formula	symmetry	functional	result	experiment
TiO2	No. 87	PBE	calculated least direct gap 2.62 eV	TiO2 (anatase, I41/amd): smallest direct gap 3.5 eV
FeNi2Li3O6	No. 12	r²SCAN	formation energy -1.64 eV per atom	-
Co2NiO4	No. 74	PBE	largest atomic moment 1.35 μB; magnetisation 0.00 T; size of the spin polarisation at Fermi level 0.0 %; lead of parallel spins over the best other order -21 meV per magnetic atom	Co2NiO4 (spinel, Fd-3m): saturation moment per atom 0.214 μB
K2TaO3(OH)	Cm	HSE06	calculated band gap 3.83 eV	-
GaBeGd	No. 194	r²SCAN	largest atomic moment 7.16 μB; magnetisation 1.52 T; size of the spin polarisation at Fermi level 6 %; lead of parallel spins over the best other order 25 meV per magnetic atom	-
Pd5Li4O12	No. 15	PBE0	net magnetic moment 0.00 μB per atom	-
FeCuLiF6	No. 5	r2SCAN+U	volume 10.6 Å³ per atom	-
tetragonal spinel V2CoO4	-	r2SCAN+U	formation energy -2.21 eV per atom	-
Rb3As7	P21	r²SCAN	electronic permittivity by r2SCAN 5.32	-
LaHBr	No. 166	r2SCAN+rVV10	depth of a free layer's highest filled level below the vacuum's 3.61 eV; step in the vacuum level across a free layer 0.00 eV; calculated excess of a free layer's band gap over the crystal's 0.00 eV; net moment of a free layer 0 μB per nm²; exfoliation energy 12.8 meV/Å²	-
NaBeAsO4	I-4	HSE06	calculated least direct gap 6.77 eV	-
LuScCm2O6	No. 14	HSE06	calculated band gap 5.75 eV	-